Calculated properties

r2SCAN meta-GGA gives the (100) surface of ScHfFe4 (F-43m) a surface energy of 2.4 J m-2.

r2SCAN meta-GGA gives BiAuO2 (C2/c, No. 15) a ρ of 9.00 g/cc, an energy relative to competing phases of 131 meV/atom, an E_coh of 3.55 eV/atom and a DOS(E_F) of 0.02 per eV per atom.

r2SCAN meta-GGA predicts that the (331) surface of La2Te2O7 (Fd-3m) has a surface energy of 0.1 J m-2.

HSE06 hybrid DFT predicts that SrSi4O9 (Ama2, No. 40) has a computed minimum direct energy gap of 6.66 eV.

r2SCAN meta-GGA predicts that GdLu2H3O3 (Imm2, No. 44) has a ρ of 8.70 g/cc, an energy relative to competing phases of 7 meV/atom and an E_coh of 5.58 eV/atom.

r2SCAN meta-GGA gives CsY2Ru6Ge4As2 (I4/mmm, No. 139) a shear modulus of 46 GPa and a modulus of elasticity of 115 GPa.

r2SCAN meta-GGA predicts that Zr3Ni4Sn3 (I-4m2) has a cell volume per atom of 18 A^3/atom.

r2SCAN+U gives Ni3As4O8 (P-421c) a bulk modulus K of 100 GPa.